A two-dimensional (2D) nanosheet of rhombohedral BrClZr (R3m, No. 160) (2L) was studied in DFT (LDA) (remark: doubtful), where its VBM depth below vacuum equals 4.26 eV. A two-dimensional (2D) nanosheet of rhombohedral germanium phosphide (R3̄m, No. 166) (2L) was studied in DFT-r2SCAN, where its VBM depth below vacuum equals 5.39 eV. Within revTPSS, a sheet of SiAsS (P-1) (1 layer) is found to have a VBM depth below vacuum of 5.61 eV. Within r2SCAN+D3(BJ), a two-dimensional (2D) nanosheet of monoclinic ordered ZrSe₁.₅Te₀.₅ (C2/m, No. 12) (2L) is found to have a VBM depth below vacuum of 5.30 eV. Within r2SCAN+rVV10, a (100)-oriented tetragonal calcium tungstate surface (I4₁/amd, No. 141) (7.4 Å thick) is found to have a VBM depth below vacuum of 7.89 eV. Within DFT-PBEsol, a neutral missing Hf atom (v_Hf) (next to 2 S and 4 Se) in a sheet of HfSSe (36 atoms per supercell) is found to have a VBM depth below vacuum of 5.90 eV. Within HISS, a sheet of CrAlSe3 (P21/m) (2 layers) is found to have a VBM depth below vacuum of 6.48 eV. The (001) surface of AgBO2 (C2/c) (3.8 Å film) was studied in HSE12, where its VBM depth below vacuum equals 7.56 eV.